Relaxed structures from a DFT study of interstitial F at the 90° Shockley partial in Si (Fd-3m)

They can include metastable forms and reference structures, such as a clean host or a free molecule. Learned potentials proposed many of the starting structures, and made any amorphous part.

The defect in the dipole's cell (FSi576, charge +1), relaxed in r2SCAN:
577
Lattice="18.8433 -18.9121 -0.0004 21.0148 18.9121 -0.0003 0 0 15.3992" pbc="T T T"
Si 16.466 -12.993 0.041
Si 23.093 -12.995 0.045
Si 18.677 -12.216 0.037
Si 25.265 -12.159 0.04
Si 18.626 -9.862 -0.001
Si 11.96 -9.808 0.027
Si 7.478 -6.658 0.047
Si 9.706 -5.788 0.045
Si 31.755 -2.786 0.049
Si 30.889 3.522 0.041
Si 30.804 5.892 0.03
Si 33.017 6.724 0.038
Si 26.267 9.043 -0.002
Si 28.502 9.855 0.027
Si 15.169 12.179 0.023
Si 21.759 12.205 0.031
Si 17.345 13.005 0.03
Si 23.975 12.99 0.042
Si 21.02 -16.155 0.095
Si 16.576 -15.351 0.078
Si 9.694 -3.373 0.067
Si 5.071 -2.753 0.103
Si 35.381 2.765 0.084
Si 8.654 2.897 0.129
Si 4.352 3.565 0.099
Si 17.25 15.358 0.074
Si 23.876 15.351 0.083
Si 19.428 16.161 0.084
Si 31.585 -0.413 0.193
Si 37.967 -0.392 0.174
Si 2.493 0.399 0.182
Si 35.713 0.409 0.215
Si 4.748 -0.396 0.255
F 26.922 -0.424 0.387
Si 9.094 0.618 0.533
Si 11.36 0.631 1.43
Si 28.411 -0.622 1.478
Si 15.728 -0.395 1.701
Si 26.345 -3.652 1.846
Si 13.14 -3.472 1.829
Si 28.552 -2.934 1.789
Si 15.437 -2.741 1.828
Si 22.227 -0.411 1.837
Si 17.986 0.396 1.772
Si 18.284 2.743 1.825
Si 24.98 2.727 1.824
Si 11.781 2.912 1.788
Si 27.331 3.422 1.801
Si 20.522 3.546 1.841
Si 13.995 3.601 1.808
Si 14.058 5.94 1.845
Si 21.938 -9.864 1.925
Si 15.298 -9.836 1.929
Si 28.524 -9.795 1.869
Si 17.526 -9.062 1.921
Si 24.135 -9.067 1.918
Si 30.734 -6.774 1.851
Si 17.541 -6.7 1.884
Si 24.131 -6.731 1.885
Si 26.338 -5.979 1.862
Si 13.082 -5.852 1.881
Si 19.768 -5.921 1.881
Si 32.901 -5.938 1.932
Si 19.847 -3.563 1.852
Si 22.072 -2.771 1.853
Si 24.424 0.413 1.857
Si 27.365 5.824 1.862
Si 20.637 5.905 1.873
Si 29.618 6.63 1.946
Si 16.263 6.708 1.868
Si 22.872 6.691 1.882
Si 9.693 6.801 1.864
Si 16.284 9.053 1.901
Si 22.906 9.055 1.916
Si 11.905 9.819 1.862
Si 25.138 9.835 1.925
Si 18.482 9.854 1.913
Si 18.445 12.209 1.949
Si 17.709 -16.146 2.012
Si 19.905 -15.357 2.013
Si 13.115 -12.999 1.974
Si 19.793 -13.003 1.969
Si 15.339 -12.204 1.964
Si 21.989 -12.213 1.966
Si 10.822 -9.022 1.954
Si 10.826 -6.619 1.959
Si 6.322 -5.891 1.977
Si 32.83 -3.591 1.972
Si 6.248 -3.518 2.015
Si 34.981 -2.752 2.001
Si 8.467 -2.651 2.028
Si 32 2.71 2.015
Si 5.449 2.765 2.034
Si 34.222 3.543 2.007
Si 7.576 3.659 2.042
Si 7.516 5.991 1.971
Si 29.616 9.034 1.954
Si 25.112 12.208 1.961
Si 20.644 12.998 1.961
Si 20.54 15.354 2.002
Si 22.738 16.145 2.015
Si 1.425 -0.406 2.1
Si 34.585 -0.409 2.141
Si 39.035 0.407 2.091
Si 5.814 0.418 2.204
Si 32.281 0.354 2.276
Si 8.093 -0.313 2.392
Si 12.371 -0.303 3.426
Si 27.807 0.355 3.536
Si 14.661 0.409 3.604
Si 29.621 -3.734 3.736
Si 12.02 -2.645 3.745
Si 19.009 -0.406 3.73
Si 25.571 -0.426 3.703
Si 14.999 2.753 3.726
Si 10.782 3.761 3.738
Si 25.226 -9.837 3.847
Si 14.169 -9.052 3.849
Si 20.849 -9.064 3.845
Si 27.423 -9.063 3.801
Si 14.187 -6.671 3.812
Si 20.862 -6.708 3.81
Si 27.416 -6.745 3.789
Si 29.629 -6.044 3.76
Si 16.438 -5.909 3.805
Si 23.073 -5.914 3.806
Si 23.147 -3.561 3.777
Si 16.524 -3.546 3.766
Si 18.777 -2.76 3.775
Si 25.361 -2.777 3.764
Si 21.236 0.41 3.771
Si 28.378 2.666 3.77
Si 21.604 2.753 3.764
Si 17.222 3.541 3.754
Si 23.881 3.537 3.764
Si 17.329 5.898 3.788
Si 23.982 5.9 3.801
Si 10.787 6.066 3.776
Si 13.005 6.748 3.774
Si 19.545 6.697 3.801
Si 26.244 6.651 3.798
Si 26.266 9.038 3.841
Si 13.004 9.07 3.788
Si 19.576 9.055 3.833
Si 21.793 9.843 3.845
Si 15.197 9.855 3.822
Si 21.02 -16.159 3.945
Si 16.575 -15.351 3.931
Si 16.468 -12.992 3.893
Si 23.091 -13.001 3.897
Si 18.681 -12.209 3.889
Si 25.262 -12.168 3.892
Si 11.931 -9.85 3.879
Si 18.636 -9.851 3.851
Si 7.477 -6.659 3.897
Si 9.706 -5.788 3.895
Si 9.694 -3.373 3.917
Si 31.753 -2.864 3.927
Si 35.38 2.762 3.94
Si 30.733 3.379 3.904
Si 4.351 3.56 3.949
Si 30.721 5.797 3.889
Si 32.957 6.662 3.892
Si 28.5 9.854 3.877
Si 15.159 12.196 3.854
Si 21.759 12.204 3.88
Si 17.341 13.005 3.875
Si 23.975 12.989 3.89
Si 23.877 15.35 3.931
Si 17.239 15.357 3.919
Si 19.42 16.158 3.929
Si 5.072 -2.754 3.952
Si 37.938 -0.398 4.004
Si 2.495 0.396 4.031
Si 35.671 0.4 4.045
Si 8.657 2.897 3.979
Si 4.75 -0.398 4.104
Si 31.266 -0.589 4.283
Si 9.099 0.619 4.382
Si 29.01 -0.629 5.252
Si 11.363 0.633 5.281
Si 28.616 -2.905 5.641
Si 15.716 -0.394 5.565
Si 17.966 0.399 5.647
Si 11.783 2.914 5.639
Si 28.525 -9.802 5.722
Si 30.731 -6.775 5.698
Si 17.547 -6.698 5.734
Si 24.153 -6.708 5.731
Si 13.079 -5.855 5.732
Si 19.777 -5.911 5.731
Si 26.357 -5.941 5.708
Si 19.87 -3.552 5.7
Si 26.407 -3.605 5.68
Si 13.136 -3.475 5.681
Si 15.431 -2.741 5.684
Si 22.101 -2.748 5.701
Si 22.344 -0.397 5.668
Si 24.585 0.41 5.65
Si 18.284 2.745 5.679
Si 24.962 2.748 5.699
Si 20.525 3.549 5.696
Si 27.264 3.492 5.7
Si 13.997 3.603 5.66
Si 14.059 5.942 5.696
Si 20.637 5.907 5.724
Si 27.341 5.867 5.739
Si 16.264 6.711 5.714
Si 22.873 6.69 5.733
Si 9.694 6.795 5.715
Si 16.283 9.057 5.742
Si 11.903 9.818 5.71
Si 13.101 -13.016 5.82
Si 19.796 -13 5.819
Si 15.328 -12.211 5.81
Si 21.992 -12.207 5.815
Si 21.947 -9.854 5.774
Si 15.295 -9.841 5.778
Si 17.525 -9.06 5.77
Si 10.816 -9.026 5.805
Si 24.142 -9.05 5.766
Si 10.824 -6.622 5.809
Si 32.91 -5.97 5.79
Si 6.321 -5.892 5.826
Si 32.844 -3.637 5.841
Si 34.193 3.526 5.847
Si 7.517 5.988 5.822
Si 29.602 6.629 5.804
Si 29.613 9.033 5.804
Si 22.906 9.053 5.765
Si 25.139 9.832 5.773
Si 18.483 9.852 5.761
Si 18.444 12.207 5.795
Si 25.113 12.205 5.808
Si 20.644 12.996 5.808
Si 20.539 15.352 5.847
Si 17.712 -16.147 5.859
Si 19.907 -15.355 5.861
Si 6.249 -3.52 5.864
Si 34.982 -2.759 5.851
Si 8.467 -2.651 5.877
Si 1.417 -0.409 5.94
Si 39.02 0.403 5.922
Si 31.969 2.664 5.853
Si 5.451 2.763 5.883
Si 7.577 3.658 5.891
Si 22.738 16.142 5.861
Si 34.607 -0.413 5.996
Si 32.315 0.318 6.149
Si 5.821 0.417 6.05
Si 8.096 -0.313 6.239
Si 12.365 -0.302 7.281
Si 28.039 0.316 7.28
Si 25.745 -0.406 7.494
Si 14.653 0.412 7.463
Si 27.425 -9.054 7.648
Si 27.423 -6.735 7.633
Si 29.639 -6.05 7.618
Si 29.646 -3.745 7.583
Si 16.535 -3.541 7.613
Si 23.188 -3.541 7.618
Si 18.793 -2.754 7.621
Si 25.409 -2.748 7.596
Si 12.016 -2.645 7.596
Si 19.058 -0.402 7.572
Si 21.309 0.407 7.6
Si 28.41 2.654 7.597
Si 15.001 2.755 7.58
Si 21.607 2.756 7.622
Si 17.225 3.545 7.608
Si 23.87 3.545 7.632
Si 10.78 3.76 7.589
Si 17.329 5.903 7.639
Si 10.786 6.065 7.629
Si 13.002 6.749 7.624
Si 13.002 9.071 7.639
Si 16.468 -12.99 7.738
Si 23.094 -12.997 7.744
Si 18.682 -12.205 7.736
Si 25.265 -12.163 7.74
Si 11.934 -9.848 7.727
Si 18.641 -9.846 7.699
Si 25.23 -9.83 7.694
Si 20.855 -9.055 7.693
Si 14.172 -9.049 7.698
Si 7.475 -6.658 7.747
Si 14.192 -6.668 7.661
Si 20.877 -6.697 7.657
Si 16.445 -5.904 7.653
Si 23.091 -5.896 7.651
Si 9.704 -5.788 7.745
Si 30.743 3.383 7.747
Si 30.729 5.798 7.736
Si 23.976 5.907 7.661
Si 19.548 6.694 7.655
Si 26.23 6.675 7.669
Si 32.96 6.666 7.74
Si 19.578 9.053 7.683
Si 26.26 9.053 7.702
Si 15.202 9.838 7.674
Si 21.795 9.838 7.697
Si 28.498 9.856 7.728
Si 15.171 12.17 7.707
Si 21.761 12.199 7.728
Si 17.345 13 7.724
Si 23.977 12.982 7.74
Si 21.026 -16.157 7.79
Si 16.573 -15.349 7.773
Si 9.691 -3.373 7.768
Si 31.777 -2.887 7.789
Si 5.072 -2.755 7.799
Si 35.376 2.758 7.779
Si 8.654 2.897 7.829
Si 4.355 3.564 7.797
Si 23.879 15.345 7.778
Si 17.248 15.352 7.765
Si 19.426 16.156 7.776
Si 4.755 -0.398 7.945
Si 37.958 -0.397 7.852
Si 2.504 0.398 7.864
Si 35.698 0.4 7.891
Si 31.335 -0.607 8.163
Si 9.09 0.619 8.234
Si 29.078 -0.613 9.132
Si 11.353 0.633 9.133
Si 15.735 -0.394 9.41
Si 26.435 -3.591 9.518
Si 13.138 -3.472 9.528
Si 19.889 -3.545 9.544
Si 28.649 -2.892 9.486
Si 15.434 -2.739 9.529
Si 22.126 -2.741 9.538
Si 22.427 -0.394 9.5
Si 17.998 0.397 9.488
Si 24.701 0.397 9.462
Si 18.291 2.746 9.533
Si 24.992 2.743 9.544
Si 11.78 2.913 9.489
Si 27.292 3.481 9.534
Si 13.992 3.606 9.509
Si 14.056 5.946 9.547
Si 15.301 -9.836 9.625
Si 21.953 -9.848 9.621
Si 28.524 -9.795 9.571
Si 17.532 -9.055 9.618
Si 24.148 -9.042 9.613
Si 30.737 -6.777 9.557
Si 17.556 -6.692 9.581
Si 24.164 -6.699 9.577
Si 32.924 -5.991 9.64
Si 13.081 -5.852 9.579
Si 19.788 -5.904 9.577
Si 26.369 -5.928 9.554
Si 20.534 3.544 9.556
Si 20.64 5.903 9.581
Si 27.353 5.859 9.583
Si 29.609 6.633 9.65
Si 16.263 6.711 9.568
Si 22.877 6.685 9.597
Si 9.692 6.8 9.565
Si 16.284 9.055 9.6
Si 22.906 9.051 9.624
Si 11.905 9.818 9.565
Si 25.139 9.831 9.637
Si 18.484 9.85 9.611
Si 18.448 12.203 9.643
Si 17.723 -16.142 9.699
Si 19.915 -15.349 9.705
Si 13.11 -13.009 9.666
Si 19.802 -12.994 9.664
Si 15.336 -12.205 9.657
Si 21.998 -12.201 9.662
Si 10.819 -9.022 9.652
Si 10.825 -6.619 9.657
Si 6.319 -5.89 9.677
Si 32.876 -3.665 9.687
Si 6.245 -3.518 9.714
Si 35.003 -2.764 9.701
Si 8.464 -2.651 9.727
Si 39.069 0.412 9.75
Si 31.989 2.667 9.695
Si 5.448 2.764 9.733
Si 34.208 3.533 9.692
Si 7.575 3.658 9.741
Si 7.516 5.99 9.671
Si 29.616 9.036 9.652
Si 25.111 12.205 9.666
Si 20.647 12.994 9.656
Si 20.545 15.349 9.693
Si 22.742 16.142 9.707
Si 1.446 -0.406 9.778
Si 34.661 -0.412 9.843
Si 5.809 0.416 9.902
Si 32.387 0.326 9.994
Si 8.087 -0.313 10.091
Si 12.365 -0.302 11.125
Si 28.111 0.327 11.172
Si 14.654 0.412 11.301
Si 29.654 -3.727 11.44
Si 25.417 -2.75 11.434
Si 12.017 -2.644 11.444
Si 19.086 -0.404 11.414
Si 25.808 -0.419 11.355
Si 21.355 0.396 11.434
Si 28.443 2.666 11.44
Si 14.997 2.755 11.425
Si 10.779 3.761 11.439
Si 18.647 -9.84 11.546
Si 25.231 -9.829 11.542
Si 20.861 -9.051 11.541
Si 14.177 -9.043 11.545
Si 27.425 -9.046 11.5
Si 14.195 -6.664 11.507
Si 20.882 -6.694 11.505
Si 27.425 -6.725 11.484
Si 29.641 -6.036 11.473
Si 16.447 -5.901 11.498
Si 23.096 -5.894 11.497
Si 16.536 -3.539 11.456
Si 23.193 -3.539 11.462
Si 18.794 -2.753 11.458
Si 21.634 2.748 11.479
Si 17.22 3.545 11.454
Si 23.911 3.519 11.494
Si 17.327 5.902 11.489
Si 23.994 5.887 11.518
Si 10.786 6.067 11.478
Si 26.254 6.643 11.532
Si 19.543 6.699 11.504
Si 13.002 6.752 11.477
Si 13.003 9.074 11.495
Si 19.575 9.057 11.535
Si 15.202 9.842 11.531
Si 21.792 9.845 11.548
Si 21.02 -16.157 11.642
Si 16.596 -15.337 11.618
Si 16.482 -12.98 11.584
Si 23.093 -12.997 11.594
Si 18.693 -12.198 11.583
Si 25.264 -12.162 11.589
Si 11.939 -9.84 11.574
Si 7.476 -6.657 11.596
Si 9.705 -5.787 11.593
Si 9.692 -3.372 11.616
Si 31.812 -2.914 11.623
Si 35.409 2.773 11.616
Si 30.771 3.402 11.587
Si 4.352 3.563 11.647
Si 30.743 5.812 11.581
Si 32.973 6.677 11.586
Si 26.27 9.033 11.559
Si 28.501 9.857 11.577
Si 15.173 12.176 11.57
Si 21.758 12.205 11.581
Si 17.353 12.994 11.573
Si 23.974 12.991 11.593
Si 17.261 15.343 11.614
Si 23.875 15.352 11.632
Si 19.437 16.155 11.624
Si 5.07 -2.753 11.652
Si 38.028 -0.392 11.675
Si 2.49 0.397 11.727
Si 35.811 0.425 11.688
Si 8.654 2.898 11.679
Si 4.745 -0.397 11.804
Si 31.456 -0.627 11.977
Si 9.091 0.619 12.083
Si 29.256 -0.61 12.963
Si 11.357 0.631 12.98
Si 15.729 -0.393 13.247
Si 28.648 -2.853 13.343
Si 17.988 0.398 13.314
Si 24.731 0.377 13.318
Si 11.78 2.912 13.338
Si 28.526 -9.793 13.42
Si 30.736 -6.762 13.412
Si 17.552 -6.691 13.427
Si 24.162 -6.697 13.427
Si 19.781 -5.91 13.422
Si 26.371 -5.912 13.407
Si 13.084 -5.85 13.428
Si 26.424 -3.565 13.372
Si 13.14 -3.471 13.376
Si 19.87 -3.55 13.385
Si 22.105 -2.76 13.379
Si 15.437 -2.739 13.375
Si 22.426 -0.412 13.366
Si 18.286 2.745 13.374
Si 25.035 2.724 13.428
Si 27.366 3.415 13.421
Si 20.525 3.547 13.39
Si 13.993 3.602 13.358
Si 14.057 5.941 13.396
Si 20.638 5.906 13.423
Si 16.262 6.71 13.419
Si 22.874 6.69 13.434
Si 9.693 6.802 13.414
Si 11.905 9.829 13.419
Si 13.134 -12.983 13.512
Si 19.798 -12.997 13.517
Si 15.353 -12.191 13.504
Si 21.996 -12.203 13.512
Si 15.308 -9.825 13.473
Si 21.951 -9.849 13.471
Si 17.535 -9.052 13.466
Si 10.825 -9.017 13.501
Si 24.149 -9.042 13.462
Si 10.828 -6.616 13.506
Si 32.923 -5.97 13.502
Si 6.321 -5.89 13.527
Si 35.012 -2.767 13.542
Si 32.049 2.715 13.517
Si 34.253 3.564 13.531
Si 27.382 5.82 13.457
Si 7.516 5.992 13.521
Si 29.627 6.641 13.5
Si 29.62 9.042 13.5
Si 16.284 9.054 13.453
Si 22.906 9.054 13.468
Si 25.139 9.835 13.479
Si 18.482 9.853 13.464
Si 18.446 12.207 13.5
Si 25.112 12.208 13.512
Si 20.644 12.999 13.511
Si 17.714 -16.143 13.558
Si 19.909 -15.352 13.56
Si 32.867 -3.637 13.559
Si 6.246 -3.518 13.565
Si 8.465 -2.651 13.577
Si 1.424 -0.404 13.649
Si 34.82 -0.401 13.623
Si 39.033 0.408 13.634
Si 5.448 2.765 13.584
Si 7.575 3.66 13.591
Si 20.542 15.356 13.551
Si 22.739 16.147 13.564
Si 32.635 0.398 13.691
Si 5.811 0.418 13.754
Si 8.089 -0.313 13.941
Si 12.369 -0.303 14.974
Si 14.66 0.409 15.149
Si 29.459 0.436 15.095
Si 19.048 -0.403 15.245
Si 27.429 -9.042 15.346
Si 27.429 -6.718 15.331
Si 29.643 -6.009 15.327
Si 16.452 -5.896 15.349
Si 23.053 -3.651 15.319
Si 29.638 -3.69 15.287
Si 16.537 -3.536 15.307
Si 25.252 -2.944 15.302
Si 18.794 -2.754 15.31
Si 12.02 -2.645 15.293
Si 21.295 0.407 15.261
Si 28.667 2.699 15.312
Si 14.999 2.753 15.274
Si 21.608 2.754 15.312
Si 17.221 3.542 15.301
Si 23.877 3.536 15.317
Si 10.779 3.76 15.288
Si 17.328 5.899 15.338
Si 10.786 6.066 15.327
Si 13.003 6.748 15.324
Si 13.004 9.069 15.34
Si 25.232 -9.824 15.393
Si 20.835 -9.087 15.392
Si 14.193 -9.025 15.396
Si 14.202 -6.652 15.358
Si 20.832 -6.742 15.356
Si 23.037 -5.98 15.351
Si 25.23 -0.635 15.36
Si 23.984 5.9 15.354
Si 19.544 6.697 15.351
Si 26.243 6.657 15.36
Si 19.576 9.056 15.384
Si 15.201 9.844 15.382
Si 21.792 9.844 15.395
